(111) face of bare copper, ordered monolayer of the thiol C11H25NS (R-SH → RS* + ½ H2, R = 11-aminoundecyl), 2-molecule cell, 5.21 molecules/nm² | r²SCAN+rVV10 on rev-vdW-DF2 geometries (remark: not checked against measurements) | Φ_bare: 4.95 eV
(110) face of bare tungsten, ordered monolayer of the phosphonic acid C12H24F3O3P (R-PO(OH)2 → RPO3H* + ½ H2, R = 12,12,12-trifluorododecyl), 1-molecule cell, 3.54 molecules/nm² | optB88-vdW on rev-vdW-DF2 geometries (remark: not checked against measurements; noisy by about 0.05 eV) | Φ_bare: 5.06 eV
(110) face of bare molybdenum, ordered monolayer of the alcohol C18H38O (R-OH → RO* + ½ H2, R = octadecyl), 1-molecule cell, 4.77 molecules/nm² | optB88-vdW on rev-vdW-DF2 geometries (remark: not checked against measurements; noisy by about 0.05 eV) | Φ_bare: 4.85 eV
(111) face of bare silver, ordered monolayer of the thiol C18H38S (R-SH → RS* + ½ H2, R = octadecyl), 2-molecule cell, 5.56 molecules/nm² | rev-vdW-DF2 (remark: not checked against measurements) | Φ_bare: 4.77 eV
(0001) face of bare ruthenium, ordered monolayer of the sulfonic acid C8H18O3S (R-SO3H → RSO3* + ½ H2, R = octyl), 2-molecule cell, 4.54 molecules/nm² | optB88-vdW on rev-vdW-DF2 geometries (remark: not checked against measurements; noisy by about 0.05 eV) | Φ_bare: 5.32 eV